Calculated properties

According to HSE06 + SOC, Zn0.5625Cd0.4375Se/ZnSe on GaAs(001) has a conduction-band edge of ZnSe above that of Zn₀.₅₆₂₅Cd₀.₄₃₇₅Se of 0.454 eV, a valence-band edge of Zn₀.₅₆₂₅Cd₀.₄₃₇₅Se above that of ZnSe of 0.102 eV, a computed band gap of Zn₀.₅₆₂₅Cd₀.₄₃₇₅Se of 1.763 eV and a computed band gap of ZnSe of 2.318 eV.
According to r2SCAN+rVV10 with HSE06 band edges, BaGeF₆ (01-12) (R-3m) deposited on MgWO₄ (110) (P2/c) has a valence-band edge of BaGeF₆ above that of MgWO₄ of -2.05 eV and a conduction-band edge of BaGeF₆ above that of MgWO₄ of 1.70 eV.